With PBEsol, we obtain for AlGa2B3N6 in P31m a calculated band gap E_g of 3.68 eV.
With HSE06, we obtain for the (110) surface of ScHfIr2 in P4/mmm (4.4 Å film) a calculated band gap E_g of 0.00 eV.